crystal  space group  theory  result
cubic GdPtSb  F-43m  r²SCAN  enthalpy of formation -1.30 eV atom⁻¹
orthorhombic Be2Cu2GeO5  Cmc2_1  r²SCAN  theoretical smallest direct band-gap energy Eg,dir 0.57 eV
monoclinic WSe3 (tungsten triselenide)  P2  r2SCAN+rVV10  crystal density 7.26 g cm⁻³; ΔE vs. competing phases 23 meV/atom; cohesive energy 4.56 eV atom⁻¹
monoclinic CoF6Nb  Pc  r2SCAN+U  enthalpy of formation -2.88 eV atom⁻¹